According to RPBE//rev-vdW-DF2, the loss of one H atom from adsorbed AlH2F to the Ru(0001) surface, leaving AlHF* and H* has a reaction barrier measured from the adsorbed reactant of 0.07 eV and a TS energy vs. gas-phase reactant of -2.86 eV.